{"compound": "LaF3(0001)", "system": "ligand transfer F* + NbCl5 → Cl* + NbFCl4, which hands Cl to a top La atom (originally bonded to 9 F), 1.33 nm² cell", "method": "transition-state theory on RPBE//r2SCAN+rVV10", "remark": "r2SCAN+rVV10 missed its lab check on barriers; a higher saddle may lie on the way; a lower path may exist", "log10 of the reaction rate per free site (s⁻¹) from the gas at 1 Torr and 350 °C": -10.4}
{"compound": "α-cristobalite SiO2(101) surface with 4.9 single silanol groups/nm²", "system": "reaction O-SnBr3* + NH3 → O-SnBr2(NH2)* + HBr (co-reactant's ligand exchange; following O-H* + SnBr4 → O-SnBr3* + HBr; the grafted Sn is bonded to one O of the surface), 1.63 nm² supercell", "method": "transition-state theory on HSE06-D3(BJ)//r2SCAN+rVV10", "remark": "r2SCAN+rVV10 missed its lab check on barriers; the products lie above the transition state", "log10 of the reaction rate per free site (s⁻¹) from the gas phase at 1 Torr and 300 °C": -0.5, "log10 of the reaction rate per free site (s⁻¹) from the gas phase at 1 Torr and 400 °C": -0.3, "log10 of the rate constant (s⁻¹) for reaction from the adsorbed state at 100 °C": -4.7, "log10 of the rate constant (s⁻¹) for reaction from the adsorbed state at 200 °C": -1.1, "log10 of the rate constant (s⁻¹) for reaction from the adsorbed state at 300 °C": 1.3, "log10 of the rate constant (s⁻¹) for reaction from the adsorbed state at 400 °C": 2.9}
{"compound": "H/Ge(111) at a coverage of one H on every top-layer Ge atom", "system": "etch step (*Ge)SiH2Cl + HCl(g) → *GeH + SiH2Cl2(g) (HCl breaking the last Si-Ge back bond), 1.25 nm² surface cell", "method": "transition-state theory on rev-vdW-DF2//r2SCAN+rVV10", "remark": "r2SCAN+rVV10 missed its lab check on barriers", "log10 of the reaction rate per free site in s⁻¹ from the gas phase at 1 Torr and 25 °C": -16.3, "log10 of the reaction rate per free site in s⁻¹ from the gas phase at 1 Torr and 250 °C": -8.2, "log10 of the reaction rate per free site in s⁻¹ from the gas phase at 1 Torr and 600 °C": -3.8, "log10 of the rate constant in s⁻¹ for reaction from the adsorbed state at 25 °C": -10.4, "log10 of the rate constant in s⁻¹ for reaction from the adsorbed state at 250 °C": -1.1}
{"compound": "adsorbate-free GaAs(110)", "system": "reaction PH3(g) → PH2* + H* (dissociative adsorption; PH2 goes to the In atom and H to the As atom) at two bonded surface atoms (bare In and bare As), 1.35 nm² surface cell", "method": "transition-state theory on RPBE//r2SCAN+rVV10", "remark": "r2SCAN+rVV10 missed its lab check on barriers", "log10 of the reaction rate per free site in s⁻¹ from the gas at 1 Torr and 400 °C": -6.9, "log10 of the reaction rate per free site in s⁻¹ from the gas at 1 Torr and 550 °C": -5.1, "log10 of the reaction rate per free site in s⁻¹ from the gas at 1 Torr and 700 °C": -3.8}
{"compound": "clean α-Al2O3(0001) surface", "system": "etch step Cl2(g) → Cl (on 1 Al) + Cl (on 1 O), with the surface's O-Al formed (Cl2 breaking its Cl-Cl bond), 1.37 nm² surface cell", "method": "transition-state theory on RPBE//r2SCAN+rVV10", "remark": "not checked against measurements", "log10 of the reaction rate per free site (s⁻¹) from the gas at 1 Torr and 25 °C": -4.9, "log10 of the reaction rate per free site (s⁻¹) from the gas at 1 Torr and 250 °C": -1.9, "log10 of the reaction rate per free site (s⁻¹) from the gas at 1 Torr and 600 °C": -0.1, "log10 of the rate constant (s⁻¹) from the adsorbed state at 25 °C": 2.2, "log10 of the rate constant (s⁻¹) from the adsorbed state at 250 °C": 6.6}
{"compound": "clean Si(001)-(2×1) surface", "system": "reaction NH3(g) → NH2* + H* (dissociative adsorption) at neighbouring atoms of two dimers in one row (bare Si and bare Si), 2.36 nm² surface cell", "method": "transition-state theory on HSE06-D3(BJ)//r2SCAN+rVV10", "remark": "r2SCAN+rVV10 missed its lab check on barriers; a state with two lone dangling bonds may have a lower, spin-polarized form", "log10 of the reaction rate per free site in s⁻¹ from the gas at 1 Torr and 1000 °C": 4.5, "log10 of the rate constant in s⁻¹ from the adsorbed state at 400 °C": 5.9, "log10 of the rate constant in s⁻¹ from the adsorbed state at 600 °C": 7.4, "log10 of the rate constant in s⁻¹ from the adsorbed state at 800 °C": 8.4, "log10 of the rate constant in s⁻¹ from the adsorbed state at 1000 °C": 9.0}
{"compound": "β2(2×4) reconstruction of otherwise bare GaAs(001)", "system": "reaction PH3(g) + Cl* → PH2* + HCl(g) (exchange with a surface group; the molecule's H atom bonds to the surface group's Cl atom, and the rest of the molecule stays on the surface) at a surface Ga atom at the trench's edge, H adsorbed on a neighbouring As atom, 2.55 nm² slab cell", "method": "transition-state theory on ωB97M-V//r2SCAN+rVV10", "remark": "not checked against measurements; a higher saddle may lie on the way; the barrier may be largely the molecule's release from another site", "log10 of the reaction rate per free site in s⁻¹ from the gas at 1 Torr and 400 °C": -8.3, "log10 of the reaction rate per free site in s⁻¹ from the gas at 1 Torr and 550 °C": -6.3, "log10 of the reaction rate per free site in s⁻¹ from the gas at 1 Torr and 700 °C": -4.9, "log10 of the rate constant in s⁻¹ from the adsorbed state at 400 °C": -4.1, "log10 of the rate constant in s⁻¹ from the adsorbed state at 550 °C": -1.0, "log10 of the rate constant in s⁻¹ from the adsorbed state at 700 °C": 1.1}
{"compound": "hydroxylated β-Ga2O3(010), with 5.8 terminal OH and 5.8 bridging OH per nm²", "system": "reaction O-Sn(iPr)(NMe2)2* + H2O → O-Sn(iPr)(NMe2)(OH)* + HNMe2 (co-reactant's ligand exchange; following O-H* + Sn(iPr)(NMe2)3 → O-Sn(iPr)(NMe2)2* + HNMe2; the grafted Sn is bonded to one O and two OH of the surface), 1.37 nm² cell", "method": "transition-state theory on ωB97M-V//r2SCAN+rVV10", "remark": "r2SCAN+rVV10 missed its lab check on barriers; a barrierless path may exist; a higher saddle may lie on the way; the barrier may be largely the molecule's release from another site; the products lie above the transition state; the reference surface relaxed to a lower form", "log10 of the reaction rate per free site in s⁻¹ from the gas at 1 Torr and 200 °C": 0.0, "log10 of the reaction rate per free site in s⁻¹ from the gas at 1 Torr and 300 °C": 0.1, "log10 of the reaction rate per free site in s⁻¹ from the gas at 1 Torr and 400 °C": 0.3, "log10 of the rate constant in s⁻¹ from the adsorbed state at 100 °C": -1.5, "log10 of the rate constant in s⁻¹ from the adsorbed state at 200 °C": 1.4, "log10 of the rate constant in s⁻¹ from the adsorbed state at 300 °C": 3.3}
{"compound": "sphalerite-type ZnS(110), clean surface", "system": "etch step SOCl2(g) → Cl (on 1 Zn) + SOCl (on 1 S) (SOCl2 breaking its S-Cl bond), 1.22 nm² surface cell", "method": "transition-state theory on r2SCAN+rVV10", "remark": "not checked against measurements; the saddle may be that of another motion", "log10 of the reaction rate per free site (s⁻¹) from the gas at 1 Torr and 250 °C": 4.6, "log10 of the reaction rate per free site (s⁻¹) from the gas at 1 Torr and 600 °C": 3.3, "log10 of the rate constant (s⁻¹) from the adsorbed state at 25 °C": 7.6, "log10 of the rate constant (s⁻¹) from the adsorbed state at 250 °C": 9.9, "log10 of the rate constant (s⁻¹) from the adsorbed state at 600 °C": 11.1}
{"compound": "β-Si3N4(0001) with respective NH2 and NH surface densities of 6.0 and 6.0 nm⁻²", "system": "reaction N-SiF3* + NH3 → N-SiF2(NH2)* + HF (co-reactant's ligand exchange; following N-H* + SiF4 → N-SiF3* + HF; the grafted Si is bonded to one NH of the surface), 1.50 nm² supercell", "method": "transition-state theory on HSE06-D3(BJ)//r2SCAN+rVV10 with a ωB97M-V cluster correction", "remark": "r2SCAN+rVV10 missed its lab check on barriers; the products lie above the transition state", "log10 of the reaction rate per free site (s⁻¹) from the gas phase at 1 Torr and 100 °C": -4.0, "log10 of the reaction rate per free site (s⁻¹) from the gas phase at 1 Torr and 200 °C": -2.9, "log10 of the reaction rate per free site (s⁻¹) from the gas phase at 1 Torr and 300 °C": -2.2, "log10 of the reaction rate per free site (s⁻¹) from the gas phase at 1 Torr and 400 °C": -1.6, "log10 of the rate constant (s⁻¹) for reaction from the adsorbed state at 100 °C": 2.4, "log10 of the rate constant (s⁻¹) for reaction from the adsorbed state at 200 °C": 4.6}
{"compound": "β-ZrF4(-111)", "system": "ligand transfer F* + AlCl2(CH3) → Cl* + AlFCl(CH3), which hands Cl to a top Zr atom (originally bonded to 6 F), 1.80 nm² cell", "method": "transition-state theory on rev-vdW-DF2//r2SCAN+rVV10", "remark": "r2SCAN+rVV10 missed its lab check on barriers; a higher saddle may lie on the way; the products lie above the transition state", "log10 of the reaction rate per free site (s⁻¹) from the gas at 1 Torr and 350 °C": 4.1, "log10 of the rate constant (s⁻¹) from the adsorbed state at 150 °C": 6.1, "log10 of the rate constant (s⁻¹) from the adsorbed state at 250 °C": 7.4, "log10 of the rate constant (s⁻¹) from the adsorbed state at 350 °C": 8.3}
{"compound": "H-covered 4H-SiC(0001) with bilayer steps", "system": "reaction AlCH3(g) + H* → AlH(CH3)* (insertion in a surface bond) at a surface C atom at a step's edge, 2.62 nm² cell", "method": "transition-state theory on ωB97M-V//r2SCAN+rVV10", "remark": "not checked against measurements; a barrierless path may exist", "log10 of the reaction rate per free site in s⁻¹ from the gas at 1 Torr and 1100 °C": -1.7, "log10 of the reaction rate per free site in s⁻¹ from the gas at 1 Torr and 1350 °C": -0.8, "log10 of the reaction rate per free site in s⁻¹ from the gas at 1 Torr and 1600 °C": -0.1}